ordered Sn0.5Ge0.5Se0.25Te0.75 (Cm, monoclinic) by PET-OMat-S (machine-learned potential) → shear modulus (Hill average) 16.14 GPa, Young's modulus (Hill average) 40.70 GPa, Poisson's ratio (Hill average) 0.261, longitudinal speed of sound in a polycrystal 2.911 km/s, transverse speed of sound in a polycrystal 1.655 km/s, elastic Debye temperature 176.8 K
AlCu (P-6m2, hexagonal), (11-20) surface plane, 13.8 Å thick film by PBE → density of states within about 0.2 eV of the Fermi level 0.249 states/eV per atom